K2Si4O9 (space group P-1); GGA-PBEsol; calculated minimum direct band gap 4.624 eV
antiperovskite Ag3SI (space group Pm-3m); GGA-PBEsol; calculated Eg 0.53 eV; vs measured: optical gap = 1.11 eV (β, 298 K, annealed, photoacoustic spectroscopy)